## first transition state in the aqueous cleavage of the Ge-O bond of Ge(OH)3-OSiH3 (a cluster model of SiGe's oxide) by NH2OH (by its O), 3 further explicit waters, etchant at 1 mol/L, associative path; at this point: Ge-O forms
B3LYP-D4/C-PCM results
Ge(central)–O(leaving) bond length: 1.792 Å
unsigned wavenumber of the imaginary mode: 56 cm^-1
r(Ge–O, forming): 2.718 Å
angle θ between the incipient bond and the bond to the leaving group (LG): 74 °

## gaseous GeOF2, name: difluorooxogermanium
ωB97X-D3(BJ) results
interatomic distance d(Ge-O): 1.618 Å
germanium–fluorine distance (centre to ligand): 1.704 Å
fluorine–germanium–fluorine angle: 101 °
∠F–Ge–O: 129 °

## fifth intermediate in the aqueous cleavage of the Ge-O bond of GeCl3-OGeH3 (a cluster model of GeO2) by H2O2 (keeping its O-O bond), 3 further explicit waters, etchant at 1 mol/L, associative path; at this point: adduct
B3LYP-D4/C-PCM results
Ge(central)–O(leaving) bond length: 2.032 Å

## fourth transition state in the aqueous cleavage of the Ge-O bond of GeCl3-OGeH3 (a cluster model of GeO2) by H2O2 (keeping its O-O bond), 3 further explicit waters, etchant at 1 mol/L, associative path; at this point: Ge-O forms
B3LYP-D4/C-PCM results
Ge(central)–O(leaving) bond length: 1.953 Å
unsigned wavenumber of the imaginary mode: 47 cm^-1
r(Ge–O, forming): 3.010 Å
angle θ between the incipient bond and the bond to the leaving group (LG): 78 °